Simulation summary

wurtzite Al0.75Sc0.25N with Zr on 6.25% of the cation sites and compensating vacancies on 2.08% of the cation sites, (0001) film at +1% biaxial strain, one quasi-random Al32Sc12Zr3N48 cell, single domain
functional: r2SCAN
remark: the same calculation in r2SCAN+rVV10 missed its lab check
piezoelectric constant d33,f of a clamped film (along its normal): 14.11 pm/V

Hf₀.₅Zr₀.₅O₂:Y (Pca2₁, 6.25% cation-site substitution, 1.56% of O sites vacant for charge balance), (111) film, ε_xx = ε_yy = +1%, single SQS cell (Hf₁₅Zr₁₅Y₂O₆₃)
functional: r2SCAN+rVV10
mean Bader charge of Y: 2.24 e
mean Bader charge of Hf: 2.73 e
mean Bader charge of Zr: 2.69 e
mean Bader charge of O: -1.36 e